Si replacing Ti in a stack of amorphous HfO₂ and amorphous SiO₂ between TiN(001) electrodes, O excess 1.7 nm⁻², in the electrode's outer plane at interface 1 (with the amorphous HfO2), at a site bonded to 5 N + 1 O, 8.6×10¹³ per cm² by r2SCAN (remark: one site in one model; only its sign was checked against measurements) → shift of the electron barrier (positive if the effective work function rises) -0.09 eV
Sc in place of Al in the a-Al₂O₃ stack between Mo(110) electrodes, with an added 6.2 O/nm², 2.4 Å from the electrode's outer plane at interface 1, at a site bonded to 5 O, 8.9×10¹³ per cm² by HSE06 (remark: one site in one model; only its sign was checked against measurements) → shift of the electron barrier (positive if the effective work function rises) 0.05 eV